## amorphous InGaZnO4 of low density (4.75 g/cm³), 24 Zn atoms, defect-free, quenched sample 3
DFT (r2SCAN) results
remark: such values missed their lab check; a learned potential made the glass
mean size of the quadrupole coupling C_Q of ⁶⁷Zn (over all): 25.4 MHz
mean size of the quadrupole coupling C_Q of ⁶⁷Zn (over the 22 bonded to 4 O): 25.0 MHz

## amorphous ternary oxide containing gallium and zinc in a mole ratio of 1 to 5, 60 Zn atoms, defect-free, quenched sample 2
DFT (r2SCAN) results
remark: such values missed their lab check; a learned potential made the glass
mean size of the quadrupole coupling C_Q of ⁶⁷Zn (over all): 22.4 MHz
mean size of the quadrupole coupling C_Q of ⁶⁷Zn (over the 4 bonded to 3 O): 53.5 MHz
mean size of the quadrupole coupling C_Q of ⁶⁷Zn (over the 50 bonded to 4 O): 20.6 MHz
mean size of the quadrupole coupling C_Q of ⁶⁷Zn (over the 6 bonded to 5 O): 16.5 MHz

## amorphous In-Ga-Zn-O (In:Ga:Zn = 5:1:6), defect-free
DFT (r2SCAN) results
remark: such values missed their lab check; a learned potential made the glass
mean size of the quadrupole coupling C_Q of ⁶⁷Zn (highest of 4 quenched samples): 20.6 MHz
scatter (1σ) of the mean size of the quadrupole coupling C_Q of ⁶⁷Zn (over 4 quenched samples): 0.2 MHz
mean size of the quadrupole coupling C_Q of ⁷¹Ga (mean over 4 quenched samples): 17.6 MHz
mean size of the quadrupole coupling C_Q of ⁷¹Ga (lowest of 4 quenched samples): 15.9 MHz
mean size of the quadrupole coupling C_Q of ⁷¹Ga (highest of 4 quenched samples): 18.5 MHz
scatter (1σ) of the mean size of the quadrupole coupling C_Q of ⁷¹Ga (over 4 quenched samples): 1.2 MHz

## amorphous In-Ga-Zn oxide (In:Ga:Zn = 5:1:3), 24 Zn atoms, defect-free, quenched sample 1
r²SCAN with semicore states results
remark: such values missed their lab check; a learned potential made the glass
mean size of the quadrupole coupling C_Q of ⁶⁷Zn (over all): 21.9 MHz
mean size of the quadrupole coupling C_Q of ⁶⁷Zn (over the 17 bonded to 4 O): 21.4 MHz
mean size of the quadrupole coupling C_Q of ⁶⁷Zn (over the 5 bonded to 5 O): 19.7 MHz

## amorphous In-Ga-Zn-O (In:Ga:Zn = 2:2:1), defect-free
HSE06 on r²SCAN geometries results
remark: such values missed their lab check; a learned potential made the glass
mean size of the quadrupole coupling C_Q of ⁶⁷Zn (highest of 8 quenched samples): 25.1 MHz
scatter (1σ) of the mean size of the quadrupole coupling C_Q of ⁶⁷Zn (over 8 quenched samples): 2.3 MHz
mean size of the quadrupole coupling C_Q of ⁷¹Ga (mean over 8 quenched samples): 16.7 MHz
mean size of the quadrupole coupling C_Q of ⁷¹Ga (lowest of 8 quenched samples): 15.5 MHz
mean size of the quadrupole coupling C_Q of ⁷¹Ga (highest of 8 quenched samples): 17.7 MHz
scatter (1σ) of the mean size of the quadrupole coupling C_Q of ⁷¹Ga (over 8 quenched samples): 0.7 MHz

## amorphous In-Ga-Zn-O (In:Ga:Zn = 4:2:3), 24 Zn atoms, defect-free, quenched sample 1
DFT (r2SCAN) results
remark: such values missed their lab check; a learned potential made the glass
mean size of the quadrupole coupling C_Q of ⁶⁷Zn (over all): 19.5 MHz
mean size of the quadrupole coupling C_Q of ⁶⁷Zn (over the 18 bonded to 4 O): 19.5 MHz
mean size of the quadrupole coupling C_Q of ⁶⁷Zn (over the 5 bonded to 5 O): 13.3 MHz